Computed values

Ge3 Ni1 Pd1 Ru2 Si1 (No. 6) / HSE12s (remark: doubtful: it includes the strain energy of another functional's geometry) / relative energy E_rel (reference: Cm ordering): -0.156 meV per atom
Ge2Bi2Te5 (P1), P1 order with 61% unlike pairs / HSE06 / relative energy E_rel (reference: Cm ordering): 1.159 meV per atom
Bi1 S4 Sb1 (No. 2) / B1WC (remark: doubtful: it includes the strain energy of another functional's geometry) / relative energy E_rel (reference: Cm ordering): 3.164 meV per atom
Cd4 S1 Se2 Te1 (No. 1), P1-type order, 60% pairs of dissimilar atoms / Stillinger-Weber (force field) / relative energy E_rel (reference: Cm ordering): -2.528 meV per atom
ordered GeSe0.25S0.75 (No. 6), Pm-type order, 50% pairs of dissimilar atoms / PET-OMat-S (machine-learned potential) (remark: doubtful: it includes the strain energy of another functional's geometry) / relative energy E_rel (reference: Cm ordering): -0.678 meV per atom
Au3 In2 Ni2 Pd2 (No. 2), P-1-type order, 57% pairs of dissimilar atoms / HSE06 (remark: doubtful: it includes the strain energy of another functional's geometry) / relative energy E_rel (reference: Cm ordering): -8.297 meV per atom
ZrTi2Pt2NiGe3 (P1), P1 order with 56% unlike pairs / r2SCAN+rVV10 (remark: doubtful: it includes the strain energy of another functional's geometry) / relative energy E_rel (reference: Cm ordering): -3.007 meV per atom
Ag2 Ge1 Se3 Te1 Zn1 (No. 38) / WC (remark: doubtful: it includes the strain energy of another functional's geometry) / relative energy E_rel (reference: Cm ordering): 27.93 meV per atom
B4 Ta3 W1 (No. 6) / RPA@r2SCAN / relative energy E_rel (reference: Cm ordering): -4.349 meV per atom
Al1 B1 Ga1 Sb3 (No. 8), P1-type order, 57% pairs of dissimilar atoms / PET-OMat-S (machine-learned potential) / relative energy E_rel (reference: Cm ordering): 23.83 meV per atom
ordered SiS0.5Se1.5 (No. 12), C2/m-type order, 0% pairs of dissimilar atoms / rVV10 / relative energy E_rel (reference: Cm ordering): -0.407 meV per atom
ordered Al0.25In0.75Se (No. 1), P1-type order, 50% pairs of dissimilar atoms / rev-vdW-DF2 / relative energy E_rel (reference: Cm ordering): -8.949 meV per atom
LuPd3Au (P-1) / r2SCAN+D3(BJ) (remark: doubtful: it includes the strain energy of another functional's geometry) / relative energy E_rel (reference: Cm ordering): 13.24 meV per atom
ordered Na0.25Li0.75O (No. 2), P-1-type order, 56% pairs of dissimilar atoms / r2SCAN (remark: doubtful: the cells may differ in a second way, such as a distortion that only some of them made, so their differences needn't come from the stated change) / relative energy E_rel (reference: Cm ordering): -38.97 meV per atom
Ag3 Au1 Ca1 In2 Mg1 (No. 166) / r2SCAN (remark: doubtful: it includes the strain energy of another functional's geometry) / relative energy E_rel (reference: Cm ordering): -3.753 meV per atom
B4 Ta1 V3 (No. 2) / LDA (remark: doubtful: it includes the strain energy of another functional's geometry) / relative energy E_rel (reference: Cm ordering): 3.394 meV per atom
Al2 Ga1 In1 N3 P1 (No. 44) / vdW-DF (remark: doubtful: it includes the strain energy of another functional's geometry) / relative energy E_rel (reference: Cm ordering): 5.436 meV per atom
In2AlGa3Se6 (P-1), P-1 order with 40% unlike pairs / r2SCAN+D3(BJ) (remark: doubtful: it includes the strain energy of another functional's geometry) / relative energy E_rel (reference: Cm ordering): 1.327 meV per atom
ordered GaTe0.25S0.75 (No. 12), P1-type order, 44% pairs of dissimilar atoms / HSE06+D3(BJ) (remark: doubtful: it includes the strain energy of another functional's geometry) / relative energy E_rel (reference: Cm ordering): -14.52 meV per atom
Cu3AsSeS3 (Amm2) / LDA (remark: doubtful: it includes the strain energy of another functional's geometry) / relative energy E_rel (reference: Cm ordering): 1.234 meV per atom
Co2 Fe1 Ni2 Pt1 (No. 38), Amm2-type order, 71% pairs of dissimilar atoms / PET-OMat-S (machine-learned potential) / relative energy E_rel (reference: Cm ordering): 9.201 meV per atom
Ga2Te2ClBr (P-1), P-1 order with 50% unlike pairs / r2SCANh (remark: doubtful: it includes the strain energy of another functional's geometry) / relative energy E_rel (reference: Cm ordering): 0.162 meV per atom
O6 Sb1 Sr1 V1 (No. 2), P-1-type order, 67% pairs of dissimilar atoms / r2SCAN0 (remark: doubtful: it includes the strain energy of another functional's geometry) / relative energy E_rel (reference: Cm ordering): -2.473 meV per atom
Co3 Fe1 Pd1 (No. 2), P-1-type order, 62% pairs of dissimilar atoms / HSE06 (remark: doubtful: it includes the strain energy of another functional's geometry) / relative energy E_rel (reference: Cm ordering): -13.85 meV per atom